{"compound": "rhombohedral TaLiO3", "system": "Li vacancy diffusion, q=-1", "method": "CCSD(T) embedded in RPA+", "remark": "not checked against measurements", "hopping barrier ΔEm for the shortest site-to-site jump (3.75 Å) [eV]": 1.34}
{"compound": "monazite-type SrSeO4", "system": "O vacancy (VO), 4e Wyckoff site, (x, y, z) = (0.41, 0.22, 0.12)", "method": "r2SCAN with HSE06 band edges", "remark": "further charges may be stable", "photoluminescence linewidth at room temperature for recombination of a conduction-band electron with the defect in charge state +1 [eV]": 0.70}
{"compound": "monoclinic HfO2", "space_group": "P21/c, #14", "system": "complex formed by a F-on-O substitution and a Ba-on-Hf substitution (FO–BaHf)", "method": "HSE06 hybrid DFT", "remark": "the host may rearrange around Ba_Hf–F_O(+1); the host may rearrange around Ba_Hf(0)", "complex binding energy (Ba_Hf^× + F_O^• -> (Ba_Hf-F_O)^•, isolated defects minus complex) [eV]": 0.64}
{"compound": "(11-20)-oriented Rh3Se8 surface", "space_group": "R-3, #148", "system": "outermost layer half a layer of RhSe2, subsurface Se", "method": "r2SCAN meta-GGA", "surface relaxation Δz of the outer Se atoms (relative to the slab center, outward positive) [Å]": -0.12, "surface relaxation Δz of the outer Rh atoms (relative to the slab center, outward positive) [Å]": -0.40}